Relaxed structures from a DFT study of these cases:
- the reaction Cu* + NMe3(g) → Cu(NMe3)* at a top Cu atom (originally bonded to 3 Cl) on CuCl(110)
- the reaction Cu(NMe3)* + Cl* → Cu vacancy + CuCl(NMe3)(g) at a top Cu atom (originally bonded to 3 Cl) on CuCl(110)
- the reaction Cu* + Cl* → Cu vacancy + CuCl(g) at a top Cu atom (originally bonded to 3 Cl) on CuCl(110)
- the reaction Cu* + Cl* + NMe3(g) → Cu vacancy + CuCl(NMe3)(g) at a top Cu atom (originally bonded to 3 Cl) on CuCl(110)
- the etch reaction CuCl(s) + NMe3(g) → CuCl(NMe3)(g) of bulk CuCl (F-43m)
- a top Cu atom (originally bonded to 3 Cl) carrying 1 NMe3 on CuCl(110)

They can include metastable forms and reference structures, such as a clean host or a free molecule. Learned potentials proposed many of the starting structures, and made any amorphous part.

A slab (C3Cl40Cu40H9N), relaxed in r2SCAN+rVV10 with the first 32 atoms held:
93
Lattice="13.0353 0 0 -4.3451 12.2898 0 0 0 27.5" pbc="T T F"
Cl 12.092 0.632 6
Cl 7.573 3.756 6.148
Cl -0.889 9.803 6.06
Cl 0.627 3.82 6.333
Cl 3.107 6.953 6.313
Cl 5.099 0.715 6.448
Cl 9.608 7.147 6.45
Cl 5.309 10.296 6.463
Cu 8.016 5.711 7.099
Cu 1.366 5.764 7.077
Cu 10.294 0.225 7.222
Cu 11.758 2.483 7.181
Cu 5.871 2.699 7.224
Cu 3.611 8.974 7.188
Cu -2.691 9.455 7.328
Cu -1.094 11.67 7.266
Cu 2.145 3.43 7.918
Cu 6.045 8.844 7.964
Cu 6.531 0.424 8.143
Cu -1.965 7.074 8.071
Cl 1.945 0.923 8.221
Cl 4.275 4.064 8.2
Cu 4.342 6.754 8.201
Cu 12.612 0.35 8.257
Cu 8.169 3.28 8.26
Cl 10.572 4.003 8.264
Cu -0.366 9.421 8.283
Cl 8.449 10.142 8.255
Cl 1.986 10.181 8.281
Cl 8.697 0.835 8.622
Cl 6.624 6.789 8.587
Cl 0.17 7.002 8.607
Cu 11.818 2.8 9.72
Cu 5.459 2.87 9.73
Cu 3.25 8.947 9.701
Cu 3.261 0.11 9.894
Cu -3.235 9.319 9.869
Cl 0.999 3.719 10.061
Cl 5.386 9.909 10.139
Cl 9.834 6.985 10.173
Cl 5.455 0.69 10.259
Cl 7.53 3.871 10.336
Cl 3.271 6.768 10.282
Cl -1.113 10.059 10.343
Cl 11.839 0.63 10.363
Cu 1.11 5.913 10.69
Cu 5.089 12.047 10.743
Cu 7.82 6.128 10.814
Cl 2.104 9.834 11.804
Cl 11.03 3.935 11.859
Cl 2.229 0.866 11.97
Cl 4.434 3.689 11.996
Cl 8.594 9.977 11.963
Cu 2.145 3.705 12.083
Cl -0.21 7.038 12.195
Cu 6.238 9.527 12.216
Cu 0.121 0.253 12.343
Cl 8.772 1.254 12.288
Cu 10.437 6.294 12.277
Cl 6.297 7.055 12.25
Cu 2.925 11.874 12.335
Cu 8.866 4.07 12.36
Cu -0.097 9.425 12.41
Cu 3.931 5.806 12.462
Cu -0.797 2.563 13.233
Cu 1.514 5.895 13.238
Cu 3.82 9.563 13.191
Cu 5.368 11.723 13.244
Cu -0.658 11.876 13.178
Cu 8.13 6.333 13.331
Cu 9.717 8.605 13.275
Cl 5.642 0.479 13.779
Cu 5.435 2.817 13.912
Cl 0.912 3.845 14.003
Cl 7.426 4.101 14.034
Cl 3.159 7.26 13.972
Cl 11.748 0.575 14.052
Cl -1.469 9.981 14.079
Cl 5.624 9.843 14.438
Cl 9.983 6.79 14.504
H 2.764 2.277 15.261
H 3.401 4.612 15.292
N 4.663 3.011 15.8
H 5.029 5.084 15.81
H 3.882 1.062 15.917
C 3.533 2.09 16.009
C 4.205 4.396 15.995
H 6.077 1.689 16.615
H 6.545 3.399 16.658
C 5.717 2.704 16.781
H 3.1 2.234 17.009
H 3.831 4.545 17.018
H 5.324 2.785 17.804

A slab (C3Cl40Cu40H9N), relaxed in r2SCAN+rVV10 with the first 32 atoms held:
93
Lattice="13.0353 0 0 -4.3451 12.2898 0 0 0 27.5" pbc="T T F"
Cl 12.092 0.632 6
Cl 7.573 3.756 6.148
Cl -0.889 9.803 6.06
Cl 0.627 3.82 6.333
Cl 3.107 6.953 6.313
Cl 5.099 0.715 6.448
Cl 9.608 7.147 6.45
Cl 5.309 10.296 6.463
Cu 8.016 5.711 7.099
Cu 1.366 5.764 7.077
Cu 10.294 0.225 7.222
Cu 11.758 2.483 7.181
Cu 5.871 2.699 7.224
Cu 3.611 8.974 7.188
Cu -2.691 9.455 7.328
Cu -1.094 11.67 7.266
Cu 2.145 3.43 7.918
Cu 6.045 8.844 7.964
Cu 6.531 0.424 8.143
Cu -1.965 7.074 8.071
Cl 1.945 0.923 8.221
Cl 4.275 4.064 8.2
Cu 4.342 6.754 8.201
Cu 12.612 0.35 8.257
Cu 8.169 3.28 8.26
Cl 10.572 4.003 8.264
Cu -0.366 9.421 8.283
Cl 8.449 10.142 8.255
Cl 1.986 10.181 8.281
Cl 8.697 0.835 8.622
Cl 6.624 6.789 8.587
Cl 0.17 7.002 8.607
Cu 11.844 2.809 9.708
Cu 5.55 2.894 9.703
Cu 3.277 8.959 9.697
Cu -3.201 9.332 9.855
Cu -1.221 12.221 9.878
Cl 1.008 3.76 10.035
Cl 5.411 9.907 10.128
Cl 5.335 0.701 10.235
Cl 9.847 6.977 10.176
Cl 3.293 6.799 10.322
Cl 11.827 0.639 10.367
Cl 7.584 3.834 10.358
Cl -1.06 9.984 10.386
Cu 1.124 5.962 10.687
Cu 5.25 12.092 10.744
Cu 7.826 6.119 10.785
Cl 11.115 3.923 11.845
Cl 2.16 0.867 11.916
Cl 4.406 3.706 11.892
Cl 2.268 9.983 11.875
Cl 8.615 9.979 11.944
Cu 2.086 3.594 12.067
Cl -0.154 7.098 12.214
Cu 6.258 9.474 12.188
Cl 8.39 0.827 12.325
Cu 8.976 4.056 12.303
Cu 10.551 6.31 12.266
Cl 6.341 7.016 12.269
Cu 0.094 0.216 12.406
Cu 1.718 12.187 12.399
Cu 0.166 9.753 12.555
Cu 3.932 5.7 12.689
Cu 1.44 5.791 13.216
Cu 9.691 8.566 13.238
Cu 3.923 9.419 13.237
Cu -0.772 2.534 13.252
Cu 8.225 6.319 13.297
Cu 5.364 11.606 13.263
Cu -0.688 12.027 13.327
Cl 11.662 0.569 14.044
Cl 0.968 3.744 14.042
Cu 5.134 3.723 14.019
Cl 7.585 4.091 13.987
Cl 3.07 7.233 14.007
Cl -1.465 10.036 14.014
Cl 5.23 1.089 14.106
Cl 10.063 6.811 14.503
Cl 5.733 9.743 14.455
H 4.965 6.244 15.677
H 2.981 4.891 15.818
N 4.946 4.154 15.964
H 6.549 5.52 16.028
H 3.101 3.147 16.114
C 5.488 5.496 16.268
C 3.524 4.119 16.359
H 6.727 3.144 16.469
H 5.251 2.173 16.618
C 5.682 3.16 16.773
H 5.354 5.717 17.334
H 3.428 4.299 17.438
H 5.614 3.425 17.835

A slab (C3Cl40Cu40H9N), relaxed in r2SCAN+rVV10 with the first 32 atoms held:
93
Lattice="13.0353 0 0 -4.3451 12.2898 0 0 0 27.5" pbc="T T F"
Cl 12.092 0.632 6
Cl 7.573 3.756 6.148
Cl -0.889 9.803 6.06
Cl 0.627 3.82 6.333
Cl 3.107 6.953 6.313
Cl 5.099 0.715 6.448
Cl 9.608 7.147 6.45
Cl 5.309 10.296 6.463
Cu 8.016 5.711 7.099
Cu 1.366 5.764 7.077
Cu 10.294 0.225 7.222
Cu 11.758 2.483 7.181
Cu 5.871 2.699 7.224
Cu 3.611 8.974 7.188
Cu -2.691 9.455 7.328
Cu -1.094 11.67 7.266
Cu 2.145 3.43 7.918
Cu 6.045 8.844 7.964
Cu 6.531 0.424 8.143
Cu -1.965 7.074 8.071
Cl 1.945 0.923 8.221
Cl 4.275 4.064 8.2
Cu 4.342 6.754 8.201
Cu 12.612 0.35 8.257
Cu 8.169 3.28 8.26
Cl 10.572 4.003 8.264
Cu -0.366 9.421 8.283
Cl 8.449 10.142 8.255
Cl 1.986 10.181 8.281
Cl 8.697 0.835 8.622
Cl 6.624 6.789 8.587
Cl 0.17 7.002 8.607
Cu 11.821 2.831 9.724
Cu 3.272 9.005 9.727
Cu 5.471 2.989 9.802
Cu -3.199 9.315 9.846
Cu -1.241 12.159 9.846
Cl 0.974 3.736 10.051
Cl 5.415 9.928 10.112
Cl 5.328 0.704 10.198
Cl 9.87 6.961 10.183
Cl 3.276 6.816 10.283
Cl 11.865 0.658 10.379
Cl 7.607 3.77 10.373
Cl -1.047 9.944 10.397
Cu 1.141 5.93 10.699
Cu 5.321 12.132 10.693
Cu 7.872 6.023 10.76
Cl 2.224 0.797 11.924
Cl 4.41 3.652 11.891
Cl 11.029 3.868 11.939
Cl 2.28 9.936 11.9
Cl 8.656 9.958 11.945
Cu 2.154 3.664 12.043
Cu 6.288 9.438 12.139
Cl -0.154 7.048 12.237
Cl 6.36 7.016 12.174
Cu 1.633 12.268 12.231
Cl 8.414 0.822 12.334
Cu 10.554 6.276 12.278
Cu 0.159 0.164 12.399
Cu 3.908 5.711 12.449
Cu 8.921 4.127 12.485
Cu 0.158 9.58 12.524
Cu 1.498 5.813 13.243
Cu 8.227 6.485 13.248
Cu 3.944 9.31 13.231
Cu 5.359 11.533 13.198
Cu -0.678 11.938 13.22
Cu -0.662 2.517 13.276
Cu 9.798 8.594 13.268
Cl 7.299 4.14 13.94
Cl 11.68 0.538 13.985
Cl 1.039 3.74 14.041
Cl 3.208 7.139 13.993
Cl -1.403 9.938 14.062
Cl 5.466 0.483 14.347
Cu 7.309 1.908 14.304
Cl 5.781 9.702 14.41
Cl 10.016 6.765 14.522
H 10.122 2.206 15.555
H 4.975 12.253 15.73
H 9.105 3.559 16.093
N 8.177 1.673 16.153
C 9.374 2.52 16.283
H 3.316 11.927 16.275
C 8.535 0.273 16.42
H 6.891 3.146 16.923
H 6.278 1.484 17.038
C 7.164 2.112 17.127
H 9.801 2.434 17.292
H 8.907 0.152 17.447
H 7.557 2.038 18.151

A slab (C3Cl40Cu40H9N), relaxed in r2SCAN+rVV10 with the first 32 atoms held:
93
Lattice="13.0353 0 0 -4.3451 12.2898 0 0 0 27.5" pbc="T T F"
Cl 12.092 0.632 6
Cl 7.573 3.756 6.148
Cl -0.889 9.803 6.06
Cl 0.627 3.82 6.333
Cl 3.107 6.953 6.313
Cl 5.099 0.715 6.448
Cl 9.608 7.147 6.45
Cl 5.309 10.296 6.463
Cu 8.016 5.711 7.099
Cu 1.366 5.764 7.077
Cu 10.294 0.225 7.222
Cu 11.758 2.483 7.181
Cu 5.871 2.699 7.224
Cu 3.611 8.974 7.188
Cu -2.691 9.455 7.328
Cu -1.094 11.67 7.266
Cu 2.145 3.43 7.918
Cu 6.045 8.844 7.964
Cu 6.531 0.424 8.143
Cu -1.965 7.074 8.071
Cl 1.945 0.923 8.221
Cl 4.275 4.064 8.2
Cu 4.342 6.754 8.201
Cu 12.612 0.35 8.257
Cu 8.169 3.28 8.26
Cl 10.572 4.003 8.264
Cu -0.366 9.421 8.283
Cl 8.449 10.142 8.255
Cl 1.986 10.181 8.281
Cl 8.697 0.835 8.622
Cl 6.624 6.789 8.587
Cl 0.17 7.002 8.607
Cu 11.843 2.835 9.713
Cu 3.243 8.973 9.718
Cu 5.477 3.02 9.823
Cu -3.227 9.329 9.867
Cu -1.293 12.15 9.87
Cl 1.013 3.724 10.058
Cl 5.409 9.875 10.139
Cl 5.278 0.728 10.153
Cl 9.851 6.975 10.189
Cl 3.288 6.794 10.288
Cl 11.903 0.659 10.387
Cl 7.606 3.838 10.357
Cl -1.069 9.938 10.395
Cu 1.14 5.923 10.698
Cu 5.416 12.066 10.675
Cu 7.827 6.099 10.798
Cl 4.444 3.675 11.923
Cl 11.107 3.892 11.883
Cl 2.23 9.916 11.851
Cl 2.252 0.754 11.989
Cu 2.189 3.706 12.05
Cl 8.618 9.96 11.994
Cl 8.349 0.915 12.1
Cl -0.152 7.045 12.23
Cu 6.234 9.556 12.218
Cu 1.541 12.23 12.153
Cu 10.537 6.281 12.272
Cl 6.363 7.043 12.274
Cu 0.174 0.18 12.449
Cu 8.992 4.074 12.405
Cu 3.951 5.747 12.467
Cu 0.115 9.556 12.532
Cu 1.525 5.854 13.241
Cu 3.861 9.375 13.24
Cu -0.597 2.567 13.273
Cu 8.208 6.339 13.307
Cu 9.746 8.55 13.283
Cu 5.196 11.726 13.25
Cu -0.646 11.913 13.332
Cl 11.627 0.622 13.949
Cl 7.473 3.986 13.959
Cl 3.22 7.176 14.007
Cl 1.087 3.776 14.059
Cl -1.44 9.901 14.081
Cu 8.194 1.574 14.215
Cl 5.579 0.4 14.298
Cl 5.656 9.875 14.431
Cl 10.035 6.723 14.52
H 10.54 2.26 15.929
H 9.343 3.57 16.053
N 8.541 1.624 16.158
H 5.515 12.271 16.211
C 9.63 2.589 16.429
H 7.022 3.046 16.497
H 3.802 11.866 16.454
C 8.931 0.298 16.68
H 6.521 1.357 16.697
C 7.324 2.07 16.87
H 9.813 2.65 17.509
H 9.075 0.351 17.767
H 7.531 2.136 17.945

A molecule (C3ClCuH9N), relaxed in r2SCAN+rVV10:
15
C3ClCuH9N
Cu 0.343 -1.964 -0.106
Cl 0.696 -3.974 -0.215
N 0.014 -0.083 -0.005
C 0.707 0.484 1.171
C -1.437 0.168 0.122
C 0.514 0.581 -1.227
H 0.339 0.002 2.075
H 0.523 1.565 1.234
H 1.776 0.303 1.083
H -1.63 1.247 0.183
H -1.952 -0.244 -0.743
H -1.811 -0.318 1.021
H 1.583 0.402 -1.323
H 0.006 0.168 -2.096
H 0.328 1.661 -1.173
